We ran DFT-HSE06 on ZnCdHg8S4Se6 (space group C222) (remark: doubtful: it includes the strain energy of another functional's geometry) and found that its formation energy referenced to the I-4m2 phases of CdHg4S2Se3 and ZnHg4S2Se3 is -2.483 meV per atom.